First-principles data

amorphous In-Ga-Zn oxide (In:Ga:Zn = 5:1:6), 90 O atoms, defect-free, quenched sample 5
functional: DFT (r2SCAN)
remark: such values missed their lab check; a learned potential made the glass
mean absolute C_Q(¹⁷O) (all sites): 3.06 MHz
mean absolute ¹⁷O C_Q of the 24 OM3 sites (M = metal): 4.44 MHz
mean absolute ¹⁷O C_Q of the 66 OM4 sites (M = metal): 2.55 MHz